Simulation summary

Compound; Symmetry; Case; Method; Result; measured
tetragonal InLiO; P4/mmm, #123; neutral In on the Li site (In_Li), 24-atom simulation cell; PW91; DOS near EF (about ±0.4 eV) 0.152 states/eV per atom; -
ZrSnTe4; -; neutral Sn vacancy (V_Sn) in a sheet, 36-atom simulation cell; GGA-PBEsol; DOS near EF (about ±0.4 eV) 0.356 states/eV per atom; -
orthorhombic PtPdSi2; Pmc21, #26; Sn at the Si position (Sn_Si) (next to 2 Pd, 4 Pt and 2 Si), +2.4% biaxial strain in the (010) plane (indexed on the ordered cell), 25% Sn doping; rSCAN; DOS near EF (about ±0.4 eV) 0.264 states/eV per atom; -
CaHfNi2C2; P-4m2; neutral Hf vacancy, 24-atom cell; GGA-PBE; DOS near EF (about ±0.4 eV) 0.447 states/eV per atom; -
monoclinic GeSi3C3Sn; Pm, #6; -; GGA-PBE; DOS near EF (about ±0.4 eV) 0.084 states/eV per atom; -
LiPdAl2; Fm-3m; -; LDA+SOC; DOS near EF (about ±0.4 eV) 0.226 states/eV per atom; -
rhombohedral Ti3AlO6; R3, #146; neutral Ti vacancy (V_Ti) (site 1 of 3), 40-atom simulation cell; GFN1-xTB (tight binding); DOS near EF (about ±0.4 eV) 0.311 states/eV per atom; -
Ag5CuSn2; Pm; Au substituting for Ag (site 2 of 5), under +0.8% of biaxial strain in the (001) plane (on the ordered crystal's own axes), 20% Au; LDA (VWN); DOS near EF (about ±0.4 eV) 0.276 states/eV per atom; -
hexagonal LiMg7; P-6m2, #187; at a (0001) biaxial strain of +0.5%; GGA-PBEsol; DOS near EF (about ±0.4 eV) 0.386 states/eV per atom; -
K; Im-3m; -; r²SCAN; "DOS near EF (about ±0.4 eV) 0.721 states/eV per atom; modulus of rigidity (Hill average) 1.37 GPa; aggregate Young's modulus Y (VRH) 3.65 GPa; C44 2.75 GPa"; shear modulus = 1.3 GPa (bcc), Young's modulus = 3.6 GPa (bcc), C44 = 1.88 GPa (bcc, single crystal, 295 K, adiabatic)
tetragonal Pd5CdSe; P4/mmm, #123; -; GGA-PBE; DOS near EF (about ±0.4 eV) 0.381 states/eV per atom; -
CaF2-type NiSi2; -; neutral Si vacancy (V_Si), 24-atom simulation cell; LDA; DOS near EF (about ±0.4 eV) 0.278 states/eV per atom; -